Calculated properties

Calculations on Ti3MgO4 [#221] with r²SCAN+U yield a D_calc of 4.65 g/cm3 and a formation energy ΔEcp relative to the most competing phases of 147 meV/atom.
Calculations on MoMnLiO4F [#9] with r²SCAN+U yield a net magnetic moment μ of 0.0 μB per atom.
Calculations on AuTlO2 [#63] with r2SCAN meta-GGA yield a V/N of 19 Å3/atom.
With r2SCAN meta-GGA, we obtain for Pt3Ge5 [#31] a V/N of 18 Å3/atom.